{"formula": "CHfTi", "sg": "C2/m, monoclinic", "case": "rich: C", "xc": "DFT (PBEsol)", "surface energy of the most stable facet and termination in the C-rich limit [J/m²]": 1.78, "work function of the most stable termination of the lowest-energy surface in the C-rich limit [eV]": 4.49}
{"formula": "C3GaHf4", "sg": "P63/mmc, hexagonal", "xc": "r2SCAN meta-GGA", "surface energy of the most stable facet and termination in the C-rich limit [J/m²]": 1.64, "work function of the most stable termination of the lowest-energy surface in the C-rich limit [eV]": 4.50}